Relaxed structures from a DFT study of the gas-phase ligand exchange Hf(N(CH3)2)4 + SiH2I2 → Hf(N(CH3)2)3I + SiH2IN(CH3)2

They can include metastable forms and fragments. Learned potentials proposed many of the starting structures.

The products' complex (8 C, 26 H, 1 Hf, 2 I, 4 N and 1 Si atoms, singlet), relaxed in ωB97X-D3(BJ):
42
pbc="F F F"
Hf -0.433 0.082 -0.646
C 0.95 1.107 1.536
H 0.389 0.166 1.715
H 1.875 1.032 2.133
H 0.321 1.921 1.925
N 1.232 1.294 0.108
C 1.494 2.703 -0.194
H 2.46 3.021 0.241
H 0.705 3.35 0.216
H 1.544 2.848 -1.281
C -1.85 2.774 -0.699
H -2.815 2.959 -1.207
H -1.703 3.582 0.044
H -1.066 2.868 -1.465
N -1.831 1.456 -0.084
C -2.864 1.336 0.925
H -2.848 0.336 1.378
H -2.729 2.08 1.736
H -3.871 1.505 0.496
C 1.833 -2.091 0.636
H 1.065 -2.876 0.645
H 1.772 -1.527 1.576
H 2.83 -2.561 0.583
N 1.625 -1.211 -0.53
C 1.635 -2.056 -1.745
H 1.765 -1.442 -2.643
H 0.675 -2.595 -1.816
H 2.458 -2.785 -1.707
C -2.495 -1.809 -0.588
H -2.48 -1.214 -1.523
H -2.485 -2.872 -0.894
H -3.462 -1.596 -0.093
N -1.361 -1.473 0.26
C -1.398 -2.161 1.528
H -0.575 -1.836 2.181
H -1.315 -3.259 1.407
H -2.347 -1.965 2.065
I 4.893 -1.147 -1.245
Si 2.753 0.194 -0.528
H 2.744 0.94 -1.8
H 3.47 0.558 0.717
I -0.558 0.364 -3.364

The reactants' complex (8 C, 26 H, 1 Hf, 2 I, 4 N and 1 Si atoms, singlet), relaxed in ωB97X-D3(BJ):
42
pbc="F F F"
Hf -0.192 -0.133 -0.212
C -0.096 1.094 2.526
H -0.569 0.142 2.81
H 0.364 1.526 3.429
H -0.883 1.784 2.177
N 0.918 0.865 1.484
C 1.662 2.095 1.204
H 2.203 2.435 2.104
H 0.986 2.9 0.873
H 2.4 1.914 0.41
C -1.469 2.544 -0.762
H -0.928 3.51 -0.75
H -2.418 2.7 -1.31
H -1.737 2.308 0.283
N -0.673 1.482 -1.348
C -0.323 1.759 -2.729
H 0.246 0.922 -3.159
H -1.226 1.902 -3.352
H 0.292 2.676 -2.821
C 2.156 -0.712 -1.927
H 3.082 -1.178 -1.544
H 2.205 0.365 -1.678
H 2.153 -0.793 -3.03
N 0.973 -1.321 -1.343
C 0.863 -2.74 -1.626
H -0.044 -3.154 -1.161
H 1.73 -3.296 -1.228
H 0.797 -2.923 -2.715
C -3.262 -0.485 0.244
H -3.244 0.495 -0.255
H -3.907 -1.151 -0.36
H -3.75 -0.358 1.23
N -1.921 -1.024 0.377
C -1.927 -2.346 0.986
H -0.909 -2.762 1.054
H -2.537 -3.058 0.397
H -2.34 -2.321 2.013
I 2.714 -0.178 4.023
Si 1.989 -0.723 1.749
H 2.902 -0.255 0.688
H 0.665 -1.427 1.567
I 3.057 -3.08 1.681
